Calculated properties

compound; symmetry; system; theory; remark; highest zone-center phonon [cm⁻¹]
AgBi3O6; #10; -; r²SCAN; without LO-TO splitting; 576
LaRhP; I41md; -2.4% uniaxial strain along [110]; GGA-PBEsol; without LO-TO splitting; 339
GaAl3AsSb3; #156; +2.4% [0001] uniaxial strain, lateral dimensions fixed; r²SCAN; without LO-TO splitting; 338
FrAg3S2; #164; -; r²SCAN; without LO-TO splitting; 353
Mg2ZrO4; #74; -; r²SCAN; without LO-TO splitting; 673
Zr4Fe2Pt2Bi3Sb; C2; -; r²SCAN; without LO-TO splitting; 242
CaF2-type nickel disilicide; -; +1.2% (111) biaxial strain; HSE; without LO-TO splitting; 337
YSc2InN4; #25; -; SevenNet-0 (machine-learned potential); without LO-TO splitting; 593